First-principles data

compound  symmetry  case  functional  result
hexagonal Au2Sb  #194  (0001) facet, 12.8 Å thin film  r2SCAN  N(E) within ~0.2 eV of EF 0.432 states/eV per atom
monoclinic TaW2  #12  -  vdW-DF-cx  N(E) within ~0.2 eV of EF 0.408 states/eV per atom
tetragonal U2Ir2Sn  #127  (100) facet, 11.4 Å thin film  r2SCAN  N(E) within ~0.2 eV of EF 1.117 states/eV per atom; near-EF spin polarization 58.20 %; maximum site-projected spin moment 2.409 μ_B
rhombohedral BaSrF2  #166  (11-20) facet, 11.0 Å thin film  r2SCAN+SOC  N(E) within ~0.2 eV of EF 0.280 states/eV per atom
V4W5  C2/m  (010) surface, 8.6 Å film  r2SCAN  N(E) within ~0.2 eV of EF 0.875 states/eV per atom
Mg2Si  P4/nmm  (100) surface, 10.3 Å film  r2SCAN+rVV10  N(E) within ~0.2 eV of EF 0.286 states/eV per atom
cubic Ca2Rh6B  #225  (111) facet, 4.7 Å thin film  r2SCAN+rVV10  N(E) within ~0.2 eV of EF 1.102 states/eV per atom
Y4AgAl3  -  (110) thin film, approximately 10 Å thick  HISS  N(E) within ~0.2 eV of EF 0.465 states/eV per atom